## D019 Mn3Ge
DFT-HSE06 results
formation energy: 0.01 eV per atom

## SrCaSb2O2Se3 [Cm]
OFR2 results
formation energy: -1.56 eV per atom

## Au3In3S3TeSe2 [Cm]
PBEsol+D3(BJ) results
remark: doubtful: it includes the strain energy of another functional's geometry
formation energy: -0.16 eV per atom

## Hf8Ti [P6/mmm]
DFT-HSE06 results
formation energy: 0.10 eV per atom